r2SCAN predicts that the (100) surface of monoclinic Ag-Zn-Ga compound Ag$_2$Zn$_3$Ga$_2$ [C2/m] (8.6 Å thick layer) (remark: doubtful) has a density of states within about 0.2 eV of the Fermi energy of 0.300 states/eV per atom.